glassy Hf2Si2O5N2, reaction Hf-N + H2 → Hf-H + H-N of one molecule with one Hf-N bond, at one 2.41 Å bond picked as typical, with the attacked Hf bonded to 5 O and 3 N, and the leaving N to 2 Si and 2 Hf at angles of 90°, 97° and 129° to the bond by r2SCAN on r2SCAN+rVV10 geometries (remark: not checked against measurements; a learned potential made the glass; the search is unsure in glasses with a metal) → insertion energy of the intact molecule from the gas phase to a site beside the bond in the empty glass 0.57 eV
amorphous GaZnO_x (Ga/Zn = 1/1), O atom (bonded to 3 Ga; 2.56 Å from the defect) at interstitial H (charge +1; as a hydroxyl; nearest metals Ga at 2.3 Å, Ga at 2.3 Å, Zn at 2.4 Å, Ga at 2.7 Å and Zn at 3.0 Å) by HSE06 on r2SCAN geometries (remark: such values missed their lab check; a learned potential made the glass; includes a lasting rearrangement of the glass) → ¹⁷O QCC (C_Q) 4.79 MHz
amorphous HfO2 on amorphous SiO2, O atom (bonded to 1 Si at 1.61 Å and 2 Hf at 2.16 to 2.22 Å; 3.9 Å from the defect's centre; 1.0 Å into the amorphous HfO2 from the interface) at an O vacancy with added H (charge -1; 1.5 Å into the amorphous HfO2 from the interface) in a stack by HSE06 ΔSCF (remark: atoms' shifts narrowly missed their lab check; one small model of the interface) → O 1s BE shift (reference: mean peak position inside the amorphous HfO2, defect absent) 0.65 eV
alpha-aluminum oxide, nearest-neighbor Si_Al–Si_Al pair, charge -1, spin 1/2, about C3 symmetry, nucleus: O with 4 Al at 1.85 to 1.98 Å, 4.11 Å from the atom with the most spin, mean of 3 alike by PBEsol on HSE06 geometries (remark: this charge is never the stable one) → ¹⁷O isotropic hyperfine coupling constant -4.75 MHz, ¹⁷O anisotropic hfi parameter (A∥ − a)/2 -0.43 MHz, eQV_zz/h at the ¹⁷O nucleus 2.11 MHz, N↑ − N↓ in the atom's Voronoi cell 0.003 electrons
amorphous In-Ga-Zn oxide (In:Ga:Zn = 1:2:1), O atom (bonded to 1 In and 2 Ga at 1.85 to 2.07 Å), defect-free, quenched sample 6 by r2SCAN with semicore states (remark: such values missed their lab check; a learned potential made the glass) → ¹⁷O QCC (C_Q) 5.93 MHz
H/Mo(110) at a coverage of 7.2 atoms/nm², recoil ejection of Mo from the surface, kick along the outward normal to the Mo atom, which has 10 Mo-Mo and 2 Mo-H bonds to the surface and lies 1.11 Å below the highest atom, 0.84 nm² cell at 0 K, one trajectory after a recoil of 8.211 eV by r2SCAN molecular dynamics → ΔE_pot at 139.39 fs 7.19 eV, ΔE_pot at 178.99 fs 7.33 eV
complex of Mo(CH3)2Cl3 with Al(CH3)2Cl formed when Mo(CH3)Cl4 and Al(CH3)3 exchange ligands in the gas phase, doublet by ωB97X-D3(BJ) → ΔS with respect to the free reactants at 298 K and 1 bar -202.3 J/(mol K), length of the additional Cl-Al bond between the two reactants 2.30 Å, Cl-Al Mayer bond order (extra bond between the reactants) 0.59, Hirshfeld fragment charge (first reactant) 0.04 e, spin density summed over the first reactant's atoms 0.99
hydroxylated monoclinic ZrO2(001), with 7.5 bridging OH per nm², O atom (in C6H17HfN2O; bonded to H and Hf, and to Zr of the surface) of the adsorbed product of the step O-Hf(NEtMe)3* + H2O → O-Hf(NEtMe)2(OH)* + HNEtMe (earlier: Hf(NEtMe)4 binds at O-H and loses NEtMe as HNEtMe), coverage 0.93 per nm² by r2SCAN on r2SCAN+rVV10 geometries (remark: the product may have lower forms) → net Bader charge of the oxygen atom in the ground state -1.31 e, atoms-in-molecules (AIM) charge on O with the core vacancy present and its charge counted -0.82 e, Bader electrons gained by the adsorbate upon core-hole creation (overestimates the charge transfer) 0.19
CoCl2 + Si2H6 → CoHCl + SiH3SiH2Cl (gas-phase ligand exchange) by transition-state theory with Eckart tunneling on PW6B95-D3(BJ)//ωB97X-D3(BJ) (remark: not checked against measurements) → log₁₀ of the second-order rate constant (cm³ molecule⁻¹ s⁻¹) in the infinite-pressure limit at 100 °C -19.5, log₁₀ of the second-order rate constant (cm³ molecule⁻¹ s⁻¹) in the infinite-pressure limit at 200 °C -18.2, log₁₀ of the second-order rate constant (cm³ molecule⁻¹ s⁻¹) in the infinite-pressure limit at 300 °C -17.4, log₁₀ of the second-order rate constant (cm³ molecule⁻¹ s⁻¹) in the infinite-pressure limit at 400 °C -16.7
wet etching of the Si-C bond of SiF3-CH=CH2 by HF2⁻ (cluster for a low-k film before or after plasma treatment), 3 further explicit waters, etchant at 1 mol/L, associative path by ωB97M-V/SMD//B3LYP-D4 (remark: this method missed its lab check) → relative electronic energy of the pre-reactive complex (separated reactants set to zero) -23.3 kJ/mol, first-intermediate (adduct) electronic energy relative to the free reactants -73.4 kJ/mol, second-TS electronic energy referenced to the separated reactants, Si-F forms and H transfer -46.6 kJ/mol, ΔE_elec of INT2 (adduct) vs. separated reactants -66.1 kJ/mol, TS3 electronic energy referenced to the free reactants (Si-C bond-breaking and H-transfer step) 13.7 kJ/mol, electronic energy change from the isolated reactants to the product complex -204.8 kJ/mol
α-quartz SiO2(10-10) with 7.6 vicinal silanols per nm², etch step (*O)2SiF2 + HF(g) + NH3(g) → (*O)SiF3 + *OH + NH3(g) (HF breaking the Si-O back bond, with NH3 as the proton's relay; once the site has reacted with 1 HF), 1.31 nm² cell by RPBE//r2SCAN+rVV10 (remark: not checked against measurements) → reaction energy from separated reactants to separated products 0.16 eV, overall reaction energy at the best site identified (reactants and products both separated) -0.34 eV, energy of reaction from infinitely separated reactants to surface-bound products prior to desorption 0.04 eV
hydroxylated anatase TiO2(001) surface with a terminal OH density of 4.7 nm⁻², reaction O-Ti(C5Me5)(OMe)2* + H2O → O-Ti(C5Me5)(OH)(OMe)* + MeOH (co-reactant's ligand exchange; following O-H* + Ti(C5Me5)(OMe)3 → O-Ti(C5Me5)(OMe)2* + MeOH; the grafted Ti is bonded to one O of the surface), 1.28 nm² cell by ωB97M-V//r2SCAN+rVV10 (remark: r2SCAN+rVV10 missed its lab check on barriers) → activation energy from the adsorbed state 0.80 eV, ΔE_TS with reactants at infinite separation as reference -0.05 eV, activation energy of the reverse reaction starting from the adsorbed products 0.20 eV, energetic span of the reaction path, desorption included (largest rise from any state to a later one) 0.81 eV
zinc blende ZnS [F-43m], nearest-neighbor Al_Zn–V_Zn pair, charge -1, atom: Al with 4 S at 2.21 to 2.30 Å, part of the defect by HSE06 ΔSCF on r2SCAN geometries (remark: such values missed their lab check, which had only other elements) → Al 2p XPS chemical shift vs. Al on the Zn site (q = +1) -0.94 eV
interstitial fluorine in amorphous InGaZnO4, at a site where it rests at charge -1 as a fluoride ion, with F bonded to In at 2.10 Å, Zn at 2.24 Å, In at 2.32 Å, Fermi level at the conduction band minimum, against ½F2 by HISS (remark: a learned potential made the glass; not checked against measurements; one site in one model; includes a lasting rearrangement of the glass) → charged-state formation energy (q = -1) -4.14 eV
InAlP2 (P-4m2) with Cd on 6.25% of the Al sites (6.8×10²⁰ cm⁻³), ordered alloy, periodic array of neutral dopants, at the undoped r2SCAN lattice, no spin-orbit coupling by HSE06 on r2SCAN geometries (remark: not checked against measurements) → undoped-host energy of the Γ–Z conduction valley 0.21 of the way from Γ toward Z, measured from the CBM 0.135 eV, shift on doping of the conduction valley located 0.21 of the way from Γ to Z relative to the conduction band minimum -0.016 eV, energy of the R-point conduction-band valley above the conduction-band minimum (undoped host) 0.323 eV, doping-induced change in the energy of the R-point electron valley above the conduction band edge -0.030 eV
antiferrodistortive STO, point defect Au_Ti, charge -2, spin 1/2, about C1 symmetry, nucleus: O with 1 Ti at 1.84 Å, 1 Au at 2.10 Å and 4 Sr at 2.59 to 2.97 Å, 2.1 Å from the atom with the most spin, mean of 4 alike by PBEsol on HSE06 geometries (remark: this charge is never the stable one; some of the distortion may be the host's own) → ¹⁷O isotropic hyperfine coupling constant -67.6 MHz, ¹⁷O anisotropic hfi parameter (A∥ − a)/2 -14.3 MHz, eQV_zz/h at the ¹⁷O nucleus -3.79 MHz, N↑ − N↓ in the atom's Voronoi cell 0.093 electrons
hydroxylated rutile SnO2(110), with 4.7 terminal OH and 4.7 bridging OH per nm², surface Sn atom (bonded to 6 O, and to Zn of the adsorbate; 2.1 Å below the adsorbate-free surface's top heavy atom) beside the adsorbed product of the step O-H* + O-ZnEt* → (O)2Zn* + C2H6 (earlier: ZnEt2 binds at O-H and loses Et as C2H6), coverage 0.78 per nm² by r2SCAN ΔSCF on r2SCAN+rVV10 geometries (remark: its lab check passed, but had no case like this; the product may have lower forms) → ΔE_B(Sn 3d5/2) relative to the substrate line -0.15 eV, initial-state component of the Sn 3d5/2 binding energy shift with respect to the substrate line -0.30 eV, ΔBE_final(Sn 3d5/2) vs. substrate peak 0.15 eV
MgO [Fm-3m], Au on Mg's site, charge 0, spin 1/2, about D4h symmetry, nucleus: Mg with 6 O at 2.09 to 2.12 Å, 2.99 Å from the atom with the most spin, mean of 4 alike by PBEsol on HSE06 geometries (remark: the isotropic part lacks core polarization) → ²⁵Mg isotropic hyperfine coupling constant 0.79 MHz, b(²⁵Mg) = (A∥ − a)/2 -0.10 MHz
wurtzite AlN [P63mc], Sc on Al's site next to interstitial N, charge +1, spin 1, about Cs symmetry, nucleus: Al with 4 N at 1.86 to 1.94 Å, 4.41 Å from the atom with the most spin by r2SCAN on HSE06 geometries → e²qQ/h of ²⁷Al -4.31 MHz, N↑ − N↓ in the atom's Voronoi cell 0.003 electrons
amorphous InZnO_x (In/Zn = 5/1), O atom (bonded to 4 In; 2.85 Å from the defect) at an O vacancy holding one H (charge +1; as H on metal; the missing O was bonded to 3 In; nearest metals In at 2.1 Å, In at 2.3 Å, In at 2.4 Å, Zn at 3.1 Å and In at 3.8 Å) by r2SCAN (remark: not checked against measurements; a learned potential made the glass; without the cell's charged background, about 0.2 eV higher per unit of positive charge; with the core hole its sign may differ) → initial-state contribution to the O 1s binding energy shift from the average over O atoms in the defect-free film 0.11 eV, O 1s binding energy shift in the initial-state approximation, relative to the same atom without the defect 0.09 eV
Cl_O-doped MgZnO2 (Pmc21) at 3.12% site fraction, 1.3×10²¹ Cl/cm³, ordered alloy, periodic array of neutral dopants, site beside 2 Mg and 2 Zn, at the undoped r2SCAN lattice, site symmetry m, no spin-orbit coupling by HSE06 on r2SCAN geometries (remark: not checked against measurements; another form is close in energy, and other methods may prefer it) → Fermi level position above the CBM (pristine host, same electron density, compensating jellium) 1.144 eV
Ru2Si [Pnma], nearest-neighbor N_i–V_Ru pair, vacancy on the 4c Ru site whose nearest neighbor is Si at 2.44 Å, in a hole beside the vacant site by r2SCAN + defect scattering theory (remark: not checked against measurements) → isotropic average of the dilute-limit defect resistivity per at.% 67.5 μΩ cm per at.%, a-axis residual resistivity per atomic percent in the dilute limit 90.6 μΩ cm per at.%, b-axis residual resistivity per atomic percent in the dilute limit 38.7 μΩ cm per at.%, Δρ_0,c per at.% in the dilute limit 73.3 μΩ cm per at.%
(010) β-Ga2O3 hydroxylated to 5.8 bridging and 5.8 terminal OH/nm², C atom (in C2H6GaO; bonded to 3 H and C) of the adsorbed product of the step O-GaEt2* + H2O → O-GaEt(OH)* + C2H6 (earlier: GaEt3 binds at O-H and loses Et as C2H6), coverage 0.73 per nm² by r2SCAN ΔSCF on r2SCAN+rVV10 geometries (remark: not checked against measurements; the product may have lower forms) → C 1s core-level shift with respect to C bound to 3 H and one C in gas-phase triethylgallium -0.29 eV, initial-state part of the C 1s shift (relative to C bonded to 3 H and C in gaseous GaEt3) 0.63 eV, screening part of the C 1s XPS binding-energy shift relative to C bonded to 3 H and one C in gas-phase TEGa -0.92 eV
H2O* → OH* + H* on Si-terminated NiSi2(111) with 15.6 Si/nm² preadsorbed, 1.15 nm² cell by rev-vdW-DF2 (remark: this method missed its lab check on clean surfaces' barriers; the surface itself rearranges; it binds differently on the clean surface) → TS energy shift, covered minus clean surface, gas-referenced -0.07 eV